PF₃ (phosphorus trifluoride) in Pna2₁
functional: the Bethe-Salpeter equation for an X-ray absorption spectrum (on r2SCAN's bands)
σ_abs at the first P K-edge XAS peak (BSE): 1.26 Mb

PHF₄ (tetrafluorophosphorane) in Pbcm
functional: the Bethe-Salpeter equation for an X-ray absorption spectrum (on r2SCAN's bands)
σ_abs at the first P K-edge XAS peak (BSE): 0.57 Mb